Simulation summary

Formula & Space group & Case & Functional & Room-temperature resistivity [micro-ohm cm] \\
\hline
Al3 Ba1 Mg1 & I-4m2, no. 119 & keeping the BaMgGa3 lattice & DFT-PBEsol & 19.0 \\